Simulation summary

Formula; Symmetry; System; Theory; Remark; Formation energy [eV]
Si2CGe; P-4m2; neutral C vacancy, 32-atom cell, from the pure elements; DFT-PBEsol; doubtful: it includes the strain energy of another functional's geometry; 0.37
Al3PAs2; I-4m2; neutral native aluminum interstitial, 30-atom supercell, elemental reference states; SevenNet-0 (machine-learned potential); -; 1.81
Hf2V2GeSi; P4mm; neutral Ge-on-Si antisite, 24-atom cell, from the pure elements; DFT (LDA); doubtful: it includes the strain energy of another functional's geometry; 0.29
Cr3Si-type triniobium aluminide; -; neutral missing niobium atom, aluminum-rich, 32 atoms/cell; DFT (r2SCAN); -; 1.96
GeSi5N8; I-4; neutral missing nitrogen atom (next to 1 Ge and 2 Si), 28-atom supercell, elemental reference states; DFT-PBE; -; 3.94
Ba2TiTaO6; P4/mmm; neutral native oxygen interstitial, 30-atom supercell, elemental reference states; MACE-MPA-0 (machine-learned potential); -; -1.05
Au5CoSn6; P-3m1; neutral missing gold atom (site 3 of 3), 36-atom supercell, elemental reference states; DFT-PBEsol; -; 1.00
PdNb2S3Se3; -; neutral missing selenium atom (site 1 of 3) in a sheet, 27-atom supercell, elemental reference states; PET-OMat-S (machine-learned potential); -; 1.73
SnSi5C6; P3m1; neutral Li interstitial, 48-atom cell, from the pure elements; DFT-PBEsol; doubtful; 2.31
barium hexafluoroplumbate(IV); R-3m; neutral native lead interstitial, 24-atom supercell at +1.6% equibiaxial strain parallel to (0001), pure elements as reservoirs; DFT-PBEsol; -; -2.23
CaHg; Cmmm; neutral missing mercury atom, (110) biaxial strain ε = +1%, 32-atom cell, Hg-rich limit; PBE+D3(BJ); doubtful: it includes the strain energy of another functional's geometry; 1.61
A15 triniobium germanide; Pm-3n; neutral missing niobium atom, niobium-rich, 32 atoms/cell; DFT (r2SCAN); -; 1.83